Task: estimate the r2SCAN on r2SCAN+rVV10 geometries result for an unsupported (011) nanosheet comprising 8 cationic layers of m-HfO2 (P21/c) (adsorbate density 3 H2O/37 Å² on each face) (remark: not checked against measurements; sensitive to the arrangement of H).
Answer: abs. face-to-face vacuum-level offset 0.01 eV

Task: estimate the r2SCAN on r2SCAN+rVV10 geometries result for an isolated slab with 6 metal-atom layers built from bulk non-polar Pbcn ZrO2 in the (001) orientation (indices for (a, b, c) = (5.0, 5.6, 5.2) Å, 1 H2O(ads) per 28 Å² on each side) (remark: not checked against measurements; the Pbcn crystal isn't quite a minimum; it may have no barrier to the lower form; sensitive to the arrangement of H; only metastable).
Answer: abs. face-to-face vacuum-level offset 0.00 eV